Crystal, Case, Method, Remark, Mean length of the stretching bonds [Å]
a-SiO2 with 4.1 surface OH sites per nm², "band of the O-H stretch of weakly hydrogen-bonded OH bonded to Hf and Si (one mode per cell) at the reacting site after the step (O)2HfCl2* + H2O → (O)2HfCl(OH)* + HCl (earlier: HfCl4 binds at O-H and loses Cl as HCl, then the grafted group loses Cl as HCl to another O-H), 1.5 nm² cell", rev-vdW-DF2, "one small patch, and a learned potential made the glass; the product may have lower forms", 0.982